Computed values

| compound | symmetry | method | remark | SnGe–SnSi mixing energy (Imm2 endmembers as reference) [meV per atom] |
|---|---|---|---|---|
| monoclinic ordered Sn₀.₅Si₀.₁₂₅Ge₀.₃₇₅ | Cm | HSE | doubtful: it includes the strain energy of another functional's geometry | 7.814 |